Calculated properties

Formula	System	Method	Remark	ΔE relative to the polar Pca2_1 phase [meV per formula unit]
monoclinic (P21/c) Hf0.5Zr0.5O2 with Al on 6.25% of the cation sites, compensating vacancies on 1.56% of the O sites and uncompensated vacancies on 3.12% of the O sites	stress-free, one quasi-random Hf15Zr15Al2O61 cell	DFT-LDA	not checked against measurements	-10.2
monoclinic (P21/c) HfO2 with Ba on 6.25% of the cation sites and compensating vacancies on 3.12% of the O sites	stress-free, one quasi-random Hf30Ba2O62 cell	HSE06 on r²SCAN+rVV10 geometries	not checked against measurements	-26.4
monoclinic (P21/c) Hf0.5Zr0.5O2 with Lu on 12.5% of the cation sites and Ta on 12.5% of the cation sites	stress-free, one quasi-random Hf12Zr12Lu4Ta4O64 cell	r²SCAN+rVV10	not checked against measurements	-28.7
antipolar Pbca HfO$_{2}$ co-doped with 12.5% La and 6.25% Ce on the cation sublattice and charge-compensated by 3.12% vacancies on the O sublattice	zero pressure, one Hf$_{26}$La$_{4}$Ce$_{2}$O$_{62}$ SQS	DFT-LDA	not checked against measurements; the polar phase is strongly distorted	6.7